trigonal Ti4In2CO [No. 164]
functional: WC
density of states N(E) averaged over approximately EF ± 0.2 eV: 0.567 states/eV per atom

rhombohedral Mg2Hg2Se3Te [No. 160], -1% (11-20) biaxial strain
functional: DFT (PBEsol)
lowest Γ-point phonon frequency excluding acoustic modes (imaginary reported as negative): 17.69 1/cm

tetragonal YRhBC [No. 129]
functional: PET-OMat-S (machine-learned potential)
bulk elastic modulus: 164 GPa

tetragonal ScZr4TaSi4 [No. 83]
functional: PET-OMat-S (machine-learned potential)
ΔHf: -0.84 eV/atom

trigonal Y2InAlN4 [No. 156]
functional: WC
remark: doubtful
directional harmonic mean hole mass ⟨1/mh*⟩⁻¹: 1.855 m₀

monoclinic K3PSe3S [No. 8]
functional: DFT (PBEsol)
lowest Γ-point phonon frequency excluding acoustic modes (imaginary reported as negative): 48.23 1/cm
mean electronic dielectric constant ε∞: 4.257
mean long-wavelength refractive index: 2.063

MoN2 [P63/mmc], at 2.5 GPa
functional: PET-OMat-S (machine-learned potential)
average volume per atom: 9.5 Å³ per atom

orthorhombic MnAlF5 [No. 71]
functional: mTASK
computed band gap: 6.67 eV

cubic IrPTe [No. 198]
functional: PET-MAD-S 1.6 (machine-learned potential)
ΔHf: -0.59 eV/atom

monoclinic CuAlSTe [No. 9]
functional: r2SCAN meta-GGA
average volume per atom: 22.5 Å³ per atom

KNa2BiBr6 [R3], +1.6% biaxial strain in the (0001) plane
functional: MACE-MPA-0 (machine-learned potential)
E_strain: 1.285 meV atom⁻¹
mean in-plane normal stress in the tension-positive convention: 0.365 GPa

rhombohedral BaCu3 [No. 166], fixed BaPt3 cell
functional: HSE06 hybrid DFT
remark: doubtful
mean Fermi speed: 6.652 10⁵ m/s

monoclinic Cu4Pt [No. 12]
functional: MS2
remark: doubtful: it includes the strain energy of another functional's geometry
ΔHf: -0.08 eV/atom

orthorhombic Br3F [No. 36], under 6 GPa
functional: r²SCAN+D3(BJ)
remark: without LO-TO splitting
maximum zone-center phonon frequency (no LO-TO splitting): 378 1/cm

zinc-blende BP [F-43m], -1% uniaxial strain along [110]
functional: r2SCAN meta-GGA
lowest Γ-point phonon frequency excluding acoustic modes (imaginary reported as negative): 819.0 1/cm
mean electronic dielectric constant ε∞: 8.741
mean long-wavelength refractive index: 2.957
experimental value: unstrained BP (F-43m): refractive index = 3.32 (at 488 nm, 298 K, Brewster angle); unstrained BP (zinc-blende, F-43m): electronic permittivity = 8.2

Au4Cu [I4/mmm]
functional: HSE12
computed band gap: 0.00 eV